At the r2SCAN+D3(BJ)-ATM level, Rh6Al6Si2Ge in R-3, rhombohedral (remark: doubtful: it includes the strain energy of another functional's geometry) shows an energy of mixing from Rh2Al2Si and Rh2Al2Ge in the P-3m1 structure of 1.183 meV/atom.